Simulation summary

According to r2SCAN, monoclinic Mo3N2 (C2/m) has a field gradient Vzz at N of -2.06 10²¹ V/m², an asymmetry η of the gradient at N of 0.34 and a frequency of ¹⁴N's highest NQR line of 0.852 MHz.

At the r2SCAN level, tetragonal W2N (I41/amd) shows a field gradient Vzz at N of 1.17 10²¹ V/m², an asymmetry η of the gradient at N of 0.00 and a frequency of ¹⁴N's highest NQR line of 0.433 MHz.

At the r2SCAN level, tetragonal MgHfN2 (I41/amd) shows a field gradient Vzz at N of 0.79 10²¹ V/m², an asymmetry η of the gradient at N of 0.73 and a frequency of ¹⁴N's highest NQR line of 0.363 MHz.

According to r2SCAN, α-NaFeO2-type SrHfN2 (R-3m) has a field gradient Vzz at N of 0.00 10²¹ V/m², an asymmetry η of the gradient at N of 0.00 and a quadrupole coupling of ¹⁴N of 0.000 MHz.